{"compound": "Ag₆Cu intermetallic", "space_group": "R-3", "system": "(11-20) slab, 11.2 Å film", "method": "DFT-r2SCAN", "average nearest-neighbor distance [Å]": 2.756, "distance between the top and bottom atomic planes of the slab [Å]": 10.47, "minimum interatomic distance [Å]": 2.724}
{"compound": "boron monoselenide (BSe)", "space_group": "P-3m1", "method": "DFT (LDA)", "directionally averaged hole effective mass (harmonic mean) [m0]": 0.555}